Computed values

RbRa$_{4}$O$_{5}$ [C2/m]
functional: DFT-r2SCAN
plasma frequency ω$_{p}$: 1.51 eV
RMS Fermi velocity: 2.38 ×10⁵ m/s
electrical resistivity times electron MFP: 60.3 ×10⁻¹⁶ Ω m²
minimum plasma energy ħω_p: 0.45 eV
maximum Drude plasma frequency: 2.50 eV
resistivity scaling figure of merit ρλ for the best axis: 23.4 ×10⁻¹⁶ Ω m²

CaB$_{2}$S$_{4}$ [P2$_{1}$/c]
functional: DFT-r2SCAN
energy separation between the two highest valence bands: 0.00 eV